DFT results

monoclinic neodymium aluminum borate [#15] | r2SCAN meta-GGA | Nd root mean square displacement (1D RMSD) at 0 K: 0.033 Å | Al root mean square displacement (1D RMSD) at 0 K: 0.042 Å | B root mean square displacement (1D RMSD) at 0 K: 0.049 Å | O root mean square displacement (1D RMSD) at 0 K: 0.052 Å
AuAlCr4S8 [F-43m] | r2SCAN and HSE06 | elastic stiffness constant C11: 143 GPa | elastic stiffness constant C12: 74.8 GPa | elastic stiffness constant C44: 44.6 GPa
CsPt2Se3 [#166] | r2SCAN with spin–orbit coupling (remark: The undoped crystal's own electrons and holes change the coefficient by 10 μV/K or more up to 10¹⁹ per cm³ at 900 K, and the second set's often at heavier doping and lower temperature too. Those values, of which some even have their sign reversed, hang on the gap, and on giving electrons and holes the same relaxation time. r2SCAN usually makes a gap too narrow. HSE06 gives these bands a gap of 1.59 eV) | equilibrium electron-hole pair density of the undoped crystal at 600 K: 9.9e+15 cm⁻³ | equilibrium electron-hole pair density of the undoped crystal at 900 K: 5.6e+17 cm⁻³
Sc(NH3)Cl3 [#2], electron carriers | r2SCAN with spin–orbit coupling (remark: The electrons are so heavy that they may hop rather than move in bands, which the calculation assumes) | thermoelectric power at room temperature and a carrier density of 1e+18 cm⁻³: -712 uV/K | thermoelectric power at room temperature and a carrier density of 1e+19 cm⁻³: -514 uV/K | thermoelectric power at room temperature and a carrier density of 1e+20 cm⁻³: -316 uV/K | thermoelectric power at room temperature and a carrier density of 1e+21 cm⁻³: -122 uV/K